When the Ir(111) surface reaction AlH₂(N(CH₃)₃) → AlH₂ + N(CH₃)₃ (all species adsorbed) is calculated with optB88-vdW//rev-vdW-DF2 (remark: this method puts whole depositions too far uphill; a bond is so stretched that an adsorbate may be little more than its pieces), the reaction energy (each species adsorbed separately) is 0.29 eV.

We ran r²SCAN ΔSCF on r²SCAN+rVV10 geometries on a C atom (bonded to 3 H and Al; one of 2 alike) of intact adsorbed AlMe2(OiPr) on (0001) face of ruthenium with 25% of its hcp hollows filled by oxygen in a 2×2 superstructure (adsorption density 0.99 nm⁻²) (remark: not checked against measurements) and found that its core-level C 1s binding-energy shift (relative to C bonded to 3 H and Al in gaseous AlMe2(OiPr), after adding the adsorbate-free surface's work function) is -1.70 eV, its initial-state part of the C 1s shift (relative to C bonded to 3 H and Al in gaseous AlMe2(OiPr), after adding the adsorbate-free surface's work function) is -0.04 eV and its final-state (screening) part of the C 1s shift (relative to C bonded to 3 H and Al in gaseous AlMe2(OiPr), after adding the adsorbate-free surface's work function) is -1.66 eV.

We ran PBEsol on rescaled r²SCAN geometries on the O-O pair (interstitial O) in Cu (copper) (Fm3̄m, No. 225) (separated by 3.73 Å, 1 host atom adjacent to both, 6 Cu around each O, 108-site supercell) (remark: not checked against measurements) and found that its binding energy (positive if they attract) is -0.095 eV.

We ran PBE0-D3(BJ)//ωB97X-D3(BJ) on the gas-phase dissociative ionization e⁻ + SbHF → SbF⁺ + H + 2 e⁻ (remark: not checked against measurements) and found that its thermochemical threshold energy at 0 K is 11.16 eV.

When the reaction O-H* + SiH2I2 → O-SiHI2* + H2 (first ligand exchange) on amorphous SiO2 with 4.1 OH per nm² (1.45 nm² cell) is calculated with HSE06-D3(BJ)//r²SCAN+rVV10 (remark: r2SCAN+rVV10 missed its lab check on barriers; a lower path may exist; one patch of a glass that a learned potential made), the activation barrier (from the adsorbed state) is 1.46 eV, the transition-state energy (relative to the separated reactants) is 0.50 eV, the reverse barrier (from the adsorbed products) is 1.84 eV and the overall barrier (largest rise from any state to a later one, desorption included) is 1.46 eV.

We ran CCSD(T)//ωB97X-D3(BJ) on the gas-phase EI fragmentation pathway VOF₂ + e⁻ → VF₂ + O⁺ + 2e⁻ (remark: not checked against measurements; a large triples correction) and found that its thermochemical threshold energy at 0 K is 19.61 eV.

We ran r²SCAN+rVV10 on a freestanding (110)-oriented monoclinic HfO₂ (P21/c) thin film with a thickness of 8 cation layers (HCl coverage of 3 per 38 Å² on each side) (remark: not checked against measurements; some molecules are loosely bound and turn easily; sensitive to the arrangement of H) and found that its mean cation Bader charge in cation layer 7 (counted from the face with the higher vacuum level) is 2.64 e and its mean cation Bader charge in cation layer 8 (counted from the face with the higher vacuum level) is 2.58 e.

We ran PBE0-D3(BJ) on the gas-phase reaction SiH(NMe2)3 + HF → SiF(NMe2)3 + H2 and found that its reaction enthalpy at 298 K is -143.8 kJ/mol and its reaction entropy at 298 K and 1 bar is -19 J/(mol K).

We ran DFT (PBEsol) on Nb,N-codoped t-ZrO₂ (P42/nmc) with 3.12% Nb on the cation sublattice and 1.56% N on the anion sublattice (zero pressure, one Zr₃₁NbO₆₃N SQS) (remark: not checked against measurements) and found that its calculated band gap (counting any defect levels) is 3.43 eV.

We ran LAK on r²SCAN geometries on an In atom (bonded to 6 O; 3.88 Å from the defect) at interstitial H (charge -1; as a hydroxyl; nearest metals In at 2.6 Å, In at 2.6 Å, In at 2.6 Å, In at 2.8 Å and In at 3.1 Å) in amorphous In-Ga mixed oxide with a molar In-to-Ga ratio of 3:1 (remark: such values missed their lab check, which had only other elements; a learned potential made the glass; it may ionize in a larger cell; metals trap two of the electrons, and in HSE06 such forms are almost never as stable as charge +1; includes a lasting rearrangement of the glass) and found that its quadrupole coupling C_Q of ¹¹⁵In is -74 MHz.

When the etch step (*Si)SiF3 + HF(g) → *SiH + SiF4(g) (HF breaking the last Si-Si back bond; once the site has reacted with 2 HF) on Si(111), with one H on each top Si atom (1.15 nm² cell) is calculated with r²SCAN+rVV10, the Si-F distance at the transition state (a bond that the reaction forms) is 1.90 Å, the Si-H distance at the transition state (a bond that the reaction forms) is 1.87 Å, the F-H distance at the transition state (a bond that the reaction breaks) is 1.16 Å, the Si-Si distance at the transition state (a bond that the reaction breaks) is 2.68 Å and the lower bound on the transition state's imaginary frequency is 993 cm-1.

When the reaction 5 TaF5(g) + 37/4 SiHCl3(g) + 37/4 H2(g) → Ta5Si3(s) + 25/4 SiF4(g) + 111/4 HCl(g) is calculated with ωB97M-V with measured sublimation enthalpies and rev-vdW-DF2's formation energy of the solid (remark: this method missed its lab check), the reaction enthalpy at 298 K is 8.62 eV.

When XeF2 adsorbed on bare amorphous InGaZnO4 (coverage 0.86 per nm², reacted: split into Xe (on Zn) and 2 × F (on Ga), 2 Xe-F bonds opened) is calculated with HSE06-D3//r²SCAN+rVV10 (remark: not checked against measurements; one small patch, and a learned potential made the glass; other products may be lower), the reactive adsorption energy from the gas (negative if exothermic) is -2.99 eV.

When diffusion of the Si self-interstitial along the coincidence interface of Si-terminated NiSi2(111) with Si-terminated 3C-SiC(111) (matched at 9:13 surface cells, rotated by 13.9°, SiC strained by 2.9% and 2.9%) is calculated with r2SCAN meta-GGA (remark: this method missed its lab check; an idealized interface; a path might leave an antisite behind), the migration barrier (along [-101]) is 1.95 eV and the migration barrier (along [1-21]) is 1.95 eV.

We ran r2SCAN meta-GGA on Ga on Si's site in NiSi2 (Fm-3m) (remark: not checked against measurements) and found that its relaxation volume is 0.9 Å³, its slope of the formation energy with tensile biaxial strain in the (001) plane is -6 meV/% and its slope of the formation energy with tensile strain under uniaxial stress along [100] is -2 meV/%.

We ran r²SCAN+rVV10 on surface-fluorinated α-Al₂O₃(0001) having 15.3 bridge-bonded F/nm² and then taking up 5.8 HF/nm² (A = 1.37 nm² per surface cell) (remark: a rebuilt layer, which a real surface needn't reach; from a provisional projection) and found that its mean ICOHP of the intact back bonds to Al before the modification (surface O bonded to 1 H of the added atoms) is -4.53 eV and its mean ICOHP of the intact back bonds to Al after the modification (surface O bonded to 1 H of the added atoms) is -4.74 eV.